First-principles data

Ga3AlBAs5 (R3m) by N12 => formation energy -0.2 eV per atom
CsNbO4Rb2 (#39) by DFT-LDA (remark: doubtful: it includes the strain energy of another functional's geometry) => formation energy -2.5 eV per atom
Fe2O6Sr (#162) by r2SCAN meta-GGA (remark: not the ground state) => formation energy -1.7 eV per atom
Li4MnTe4 (#121) by r2SCAN meta-GGA => formation energy -0.8 eV per atom
NiO3Pt (#148) by RPA@r²SCAN => formation energy -0.8 eV per atom
CLaMo2Si2 (#123) by vdW-DF2 => formation energy -0.4 eV per atom
AsO8SbSrZr (#8) by HSE06 hybrid DFT => formation energy -2.2 eV per atom
CoGeIrMn (#216) by r2SCAN meta-GGA => formation energy -0.4 eV per atom
AuGa2LaPt4 (#166) by PET-OMat-S (machine-learned potential) => formation energy -0.6 eV per atom
Ca2Co2CuO5 (Amm2) by optPBE-vdW (remark: doubtful: it includes the strain energy of another functional's geometry) => formation energy -1.8 eV per atom
F6SbTl (#148) by DFT (PBEsol) => formation energy -2.3 eV per atom
Ge4Pd3Sr2Zn (#115) by optB88-vdW => formation energy -0.6 eV per atom
Al5LuMn2 (#139) by PET-OMat-S (machine-learned potential) => formation energy -0.3 eV per atom
AlCu2Pt2Ti3 (#25) by DFT (PBEsol) => formation energy -0.5 eV per atom
LaPdSi2 (#63) by r²SCAN+SOC => formation energy -0.9 eV per atom
Cd4HgSe2Te3 (#160) by GAM => formation energy -0.4 eV per atom
Hf2CBi (P63/mmc) by vdW-DF-cx => formation energy -0.7 eV per atom
WMoTe4 (Cmm2) by r²SCAN+rVV10 => formation energy -0.2 eV per atom
Mo2Se8TiW (#44) by DFT-LDA (remark: doubtful: it includes the strain energy of another functional's geometry) => formation energy -0.7 eV per atom
CdPb2SnTe4 (#65) by optB88-vdW (remark: doubtful: it includes the strain energy of another functional's geometry) => formation energy -0.4 eV per atom
Co4Ni5 (#139) by DFT (PBEsol) => formation energy 0.0 eV per atom
Cu8Ru (#139) by r²SCAN+SOC => formation energy 0.1 eV per atom
C2Cr3N4Nb3 (#156) by DFT (PBEsol) => formation energy -0.6 eV per atom
AuSbSn4 (#166) by r²SCAN+SOC => formation energy 0.1 eV per atom